Task: estimate the AM05 result for Co3IrPt8 (C2/m, #12).
Answer: density of states N(E) averaged over approximately EF ± 0.4 eV 1.199 states/eV per atom, spin polarization near EF -30.74 % and largest on-site spin moment 1.965 μ_B